Within a fit to the RPA's screening (on r2SCAN's bands), YIn3Se6 [R3, rhombohedral] is found to have an inverse range of the dielectric screening of 1.20 Å⁻¹.
Within a fit to the RPA's screening (on r2SCAN's bands), Ag3BiF6 [P21/c] is found to have an inverse range of the dielectric screening of 1.36 Å⁻¹.
Within a fit to the RPA's screening (on r2SCAN's bands), LiBiS2 [C2/c] is found to have an inverse range of the dielectric screening of 1.20 Å⁻¹.
LiSr4BiTe3 [Pbcm] was studied in a fit to the RPA's screening (on r2SCAN's bands), where its inverse range of the dielectric screening equals 1.13 Å⁻¹.
Within a fit to the RPA's screening (on r2SCAN's bands), AgMgInSe3 [Cm, monoclinic] is found to have an inverse range of the dielectric screening of 1.16 Å⁻¹.
Within a fit to the RPA's screening (on r2SCAN's bands), Ba2LuHfHO5 [Cmcm, orthorhombic] is found to have an inverse range of the dielectric screening of 1.39 Å⁻¹.
Within a fit to the RPA's screening (on r2SCAN's bands), Li2PbZn3O6 [P31m, trigonal] is found to have an inverse range of the dielectric screening of 1.33 Å⁻¹.